Simulation summary

inward migration of P at the IrSi(011) surface with Si termination, lattice parameters ordered b < a < c, 1.3 atoms nm⁻² P, P moving from its lowest-energy site at 0–2.15 Å depth to its lowest-energy site at 2.15–4.3 Å depth by r2SCAN+rVV10 on rescaled rev-vdW-DF2 geometries (remark: not checked against measurements; a host atom moved far off its site; metastable, as a structure with a displaced host atom lies over 1 eV lower; a whole plane shifted sideways, so it may depend on the slab's size; the saddle leads to a state with a displaced host atom; not the effective barrier, as the route passes a lower minimum that would trap the atom) → ETS − EIS without zero-point energy 1.56 eV
SrTiO3-based perovskite alloy with 2 Na on the Sr sublattice and 2 Nb on the Ti sublattice per 8 formula units, single quasirandom configuration, fully relaxed at zero pressure by HSE06 on r2SCAN+rVV10 geometries (remark: not checked against measurements) → ΔE vs. 0.75 SrTiO3 (perovskite) + 0.25 NaNbO3 (perovskite) 48.3 meV per formula unit